Simulation summary

TiSi2C3 [P3m1] by GGA-PBEsol -> wavenumber of the lowest-lying optical phonon at the Brillouin zone centre (negative if imaginary) 53.77 cm^-1
PdAu [Pmmn] by HSE (remark: doubtful) -> mean magnitude of the group velocity on the Fermi surface 7.033 10⁵ m/s
NiZrTi2 [P4/mmm] by PET-OMat-S (machine-learned potential) -> heat of formation -0.17 eV per atom
GaIrCa2N [P4/mmm] by GGA-PBEsol -> heat of formation -0.60 eV per atom